First-principles data

- Hf2 Pd4 Si4 Zr1 (space group Immm): r2SCAN+SOC (remark: doubtful: it includes the strain energy of another functional's geometry) formation energy from the elements -0.90 eV per atom
- Al6 Ni1 Ta1 (space group C2): DFT (r2SCAN) formation energy from the elements -0.27 eV per atom
- Ge2 Ir1 La1 Si1 (space group I4mm): hybrid DFT (HSE06) (remark: doubtful: it includes the strain energy of another functional's geometry) formation energy from the elements -0.85 eV per atom
- Ga1 In5 P3 Sb3 (space group Pmm2): DFT (r2SCAN) formation energy from the elements -0.28 eV per atom
- WNiSi (space group Pnma): r2SCAN+rVV10 (remark: doubtful: it includes the strain energy of another functional's geometry) formation energy from the elements -0.36 eV per atom
- As2 Ba1 Li4 (space group R-3m): SevenNet-l3i5 (machine-learned potential) formation energy from the elements -0.86 eV per atom
- Ag1 Br5 Cl1 Cs2 Pb1 (space group I4mm): SevenNet-0 (machine-learned potential) formation energy from the elements -1.27 eV per atom
- HfZr3O8 (space group P422): DFT (r2SCAN) formation energy from the elements -3.72 eV per atom
- Co3 Fe1 Pd2 (space group P-3m1): r2SCAN+rVV10 (remark: doubtful: it includes the strain energy of another functional's geometry) formation energy from the elements 0.06 eV per atom
- YLu2Sc3Pd6 (space group Immm): optB88-vdW (remark: doubtful: it includes the strain energy of another functional's geometry) formation energy from the elements -0.96 eV per atom
- Mg3 O8 V2 (space group R-3m): DFT-PBEsol formation energy from the elements -2.53 eV per atom
- Co1 Ni2 Sn4 (space group R-3m): DFT (LDA) (remark: doubtful: it includes the strain energy of another functional's geometry) formation energy from the elements -0.05 eV per atom